Simulation summary

C₄H₅N₃Se in P1̄, #2 (under an applied pressure of 3 GPa) was studied in rVV10, where its calculated smallest direct gap equals 2.935 eV.